| formula | symmetry | functional | R at λ = 450 nm [%] | R at λ = 550 nm [%] | R at λ = 633 nm [%] | R at λ = 650 nm [%] |
|---|---|---|---|---|---|---|
| Sn2V6YGe4 | P6/mmm, no. 191 | r²SCAN | 43 | 49 | 53 | 54 |
| Sc4Co2CuZn | R-3m | r²SCAN | 40 | 47 | 52 | 51 |
| Sc5O6 | C2/m, no. 12 | r²SCAN | 39 | 69 | 75 | 76 |
| HgSbP | P3m1, no. 156 | r²SCAN+rVV10 | 70 | 65 | 58 | 58 |
| PdBa2 | I4_1/amd, no. 141 | r²SCAN | 26 | 45 | 48 | 50 |
| AlAu6Y2 | P-3m1, no. 164 | r²SCAN | 62 | 78 | 76 | 77 |
| Rb2Hg7 | P-3m1 | r²SCAN | 46 | 36 | 27 | 26 |
| AuSn2Se4 | Cc | r²SCAN+rVV10 | 34 | 33 | 32 | 32 |
| B2 CdY | - | r²SCAN | 45 | 48 | 49 | 49 |
| NiCu3Au2 | Cmmm | r²SCAN | 58 | 65 | 69 | 70 |
| Al4GaW | P6_322, no. 182 | r²SCAN | 57 | 59 | 54 | 54 |
| ZrScF6 | Fm-3m, no. 225 | r²SCAN | 1 | 0.0 | 0.0 | 0.0 |
| Y4MgIr | F-43m | r²SCAN | 57 | 57 | 53 | 53 |
| Ca2AlSi2 | P4/mbm | r²SCAN | 49 | 49 | 40 | 41 |
| BaPt2InSn | P21/m | r²SCAN | 43 | 64 | 61 | 62 |
| Ga2Au3Ba3 | Cmcm, no. 63 | r²SCAN | 44 | 49 | 54 | 53 |
| Ti2Ni2Cu2GaAl | P-4m2 | r²SCAN | 43 | 45 | 41 | 42 |
| AlZrY2N | P4/mmm, no. 123 | r²SCAN | 53 | 54 | 55 | 54 |
| Ag4In5 | C2/m | r²SCAN | 82 | 81 | 80 | 80 |
| Sc8Se | P-62m | r²SCAN | 48 | 56 | 53 | 52 |
| CuZrGeAs | P4/nmm, no. 129 | r²SCAN | 46 | 50 | 49 | 50 |
| Zn6Cu2Pd | P-62m, no. 189 | r²SCAN | 61 | 59 | 74 | 75 |
| ScZrFeNi | P4mm | r²SCAN | 47 | 47 | 51 | 52 |
| Ga2IrRuY | I-4m2, no. 119 | r²SCAN | 44 | 51 | 53 | 53 |